amorphous MoO<sub>3</sub> with 4.1 × 10¹⁴ OH/cm² (model of Mo native oxide), HfCl4 adsorbed on a full inhibitor layer of aniline (bound by aniline + OH* → C6H6N* + H2O; 2.7 per nm²), supercell area of 1.46 nm² | HSE06-D3(BJ)//r2SCAN+rVV10 (remark: not checked against measurements; one patch of a glass that a learned potential made) | molecular adsorption energy (negative if bound): -1.37 eV
gas-phase ion-pair dissociation e⁻ + WSF<sub>4</sub> → WSF<sub>3</sub>⁺ + F⁻ + e⁻ | CCSD(T)//ωB97X-D3(BJ) (remark: not checked against measurements) | 0 K thermochemical threshold energy: 10.02 eV